Within PBEsol, La2Ir4SbAs3 (P-4m2) is found to have an average DOS within approximately ±0.4 eV of the Fermi level of 0.504 states/eV per atom.

HfZr3Ni4Au2 (Amm2) was studied in PBEsol, where its average DOS within approximately ±0.4 eV of the Fermi level equals 0.669 states/eV per atom and its mixing enthalpy with respect to P4/mbm Hf2Ni2Au and P4/mbm Zr2Ni2Au equals 0.680 meV/atom.

Cr4AgZnS8 (F-43m) was studied in PBEsol, where its average DOS within approximately ±0.4 eV of the Fermi level equals 0.360 states/eV per atom, its spin polarization ratio near the Fermi energy equals 87.92 %, its G_Hill equals 29.79 GPa, its VRH-averaged elastic modulus E equals 81.13 GPa, its C11 equals 130.0 GPa and its C12 equals 81.51 GPa.

VTaMo2O10 (P4mm) was studied in PBEsol, where its average DOS within approximately ±0.4 eV of the Fermi level equals 0.278 states/eV per atom, its spin polarization ratio near the Fermi energy equals -4.53 % and its highest spin magnetic moment among all atomic sites equals 0.457 μ_B.